Simulation summary

La$_2$Ir$_4$ZnAs$_3$ (space group P-4m2) by r2SCAN meta-GGA -> g(E$_F$) 0.41 per eV per atom
CaPt3Al5 (space group Pnma) by r2SCAN meta-GGA -> volume 17.2 Å³ per atom
BaSrCd₂O₂S₂ (space group P3m1, No. 156) by r2SCAN meta-GGA -> electron effective mass m* 0.28 m_0
Ga$_2$ZrF$_6$ (space group C2/m) by r²SCAN+rVV10 shifted to the HSE06 gap -> n(0) 1.85, high-frequency dielectric constant ε$_∞$ 3.42, n(589 nm) 1.96, long-wavelength birefringence 0.336, birefringence (λ = 589 nm) 0.494, Abbe coefficient 8.9
ZrNbIr$_6$ (space group P4/mmm) by r2SCAN meta-GGA -> G-modulus 193 GPa, Young's modulus E 481 GPa, Poisson's ratio ν 0.24, mass per unit volume 18.3 g/cc, bulk modulus (K) 312 GPa, elastic anisotropy index Aᵁ 0.34
Rb3PuCl7 (space group Cm) by r²SCAN+rVV10 -> energy above the convex hull 58 meV atom⁻¹, E$_{coh}$ 3.63 eV/atom, mass per unit volume 3.43 g/cc, formation energy with SOC -2.246 eV/atom
Ba$_7$PdBi$_2$O$_2$ (space group I4/mmm) by r²SCAN+rVV10 -> magnetization 0.022 T, spin polarization at the Fermi level 45 %
NaCuPtO$_4$ (space group Imma) by r2SCAN meta-GGA -> a-axis hole effective mass 0.81 m_0, m$_h$* along c 4.6 m_0, b-axis hole effective mass 4.8 m_0